According to PBEsol, the ordered In$_{0.25}$Al$_{0.75}$P$_{0.5}$Sb$_{0.5}$(11$\bar{2}$0) surface (No. 160) (4.2 Å slab) has a calculated E$_{g}$ of 1.7 eV. According to LDA, the Y$_{2}$CoZn(110) surface (No. 225) (9.6 Å slab) has a calculated E$_{g}$ of 0.0 eV. According to r2SCAN, MgHfZn$_{2}$ (No. 225) has a calculated E$_{g}$ of 0.0 eV. According to HISS, the La$_{7}$Bi$_{3}$N$_{2}$(100) surface (No. 65) (7.7 Å slab) has a calculated E$_{g}$ of 0.0 eV.